Calculated properties

Within r²SCAN, Al3NP2 (P3m1) (-3% biaxial strain in the (0001) plane) is found to have an E_strained − E_unstrained of 22.11 meV/atom and an average in-plane stress (tensile positive) of -7.269 GPa.
Within PBE0@PBE, monoclinic Ge4S2SeTe (No. 6) is found to have a calculated electronic band gap of 1.52 eV.
orthorhombic In4NAs3 (No. 25) (-2% biaxial strain in the (010) plane) was studied in LDA, where its maximum first-shell As–neighbour separation r_max equals 2.652 angstrom and its relative change in the (010) interplanar spacing equals 1.584 %.
Within SevenNet-l3i5 (machine-learned potential), trigonal Cu2Co2PtIr (No. 156) (+0.5% uniaxial strain along [0001]) is found to have a volume per atom of 12.8 Å^3/atom.
monoclinic MnCdTe2 (No. 8) was studied in PBEsol, where its enthalpy of formation equals -0.16 eV/atom.
Within PBE+D4, tetragonal In5P4As (No. 119) (-0.75% biaxial strain in the (001) plane) is found to have a conduction-band effective mass of 0.03 m_e.
pyrite-type SiO2 (Pa-3) was studied in LDA, where its calculated electronic band gap equals 4.63 eV. In the lab, SiO2 (phase not stated) shows a band gap of 9.0 eV (300 K).
rhombohedral Ge5SiN8 (No. 166) was studied in r²SCAN, where its calculated lowest direct band-gap energy E_dir equals 2.556 eV.
tetragonal Zr2ZnPbO6 (No. 123) was studied in MACE-MPA-0 (machine-learned potential), where its frequency of the lowest Γ-point optical mode (negative values denote imaginary frequencies) equals -241.1 cm⁻¹.
Within PBEsol, a two-dimensional crystal of ScTeCl (+1% biaxial strain in its plane) (remark: doubtful) is found to have a conduction band minimum below the vacuum level of 3.80 eV.
orthorhombic LiCsO (No. 63) was studied in PBEsol, where its total (electronic + ionic) dielectric constant equals 10.3.
trigonal GaCu2ScO4 (No. 164) was studied in LDA, where its conduction-band effective mass equals 0.46 m_e.
trigonal Se (No. 154) (+2% uniaxial strain along [0001]) was studied in r2SCAN+rVV10 (remark: doubtful: it relaxed to a cell whose proportions differ from the given one's by over 8%), where its E_strained − E_unstrained equals 2.119 meV/atom and its tension-positive uniaxial stress equals 1.240 GPa.
Within r²SCAN, trigonal SnNiN2 (No. 156) is found to have a density of states within about 0.2 eV of the Fermi energy of 0.552 states/eV per atom and an average vF of 3.250 10⁵ m/s.
Mo4Se7Te (Cm) was studied in HSE06@PBE, where its calculated electronic band gap equals 1.22 eV.
Within Stillinger-Weber (force field), trigonal Zn3Hg3S5Se (No. 156) is found to have a bulk modulus K of 81 GPa.